Computed values

Calculations on tetragonal Hf₂WN₃ (I4/mmm) with HSE06 yield a volume of 11.1 Å³/atom.